First-principles data

F-doped Σ13 (510)[001] symmetric tilt grain boundary in bcc Mo, A = 0.76 nm² per solute
functional: RPBE
remark: only its sign in r2SCAN was checked against measurements
change in Griffith work of interfacial separation per solute atom (Rice-Wang, negative if embrittling), solute at the energetically preferred site on either fracture surface: -2.94 eV

Ti at the Σ7(111) twist GB in fcc Cu, A = 1.16 nm² per solute
functional: PBEsol
remark: only its sign in r2SCAN was checked against measurements
change in Griffith work of interfacial separation per solute atom (Rice-Wang, negative if embrittling), solute at the energetically preferred site on either fracture surface: 0.04 eV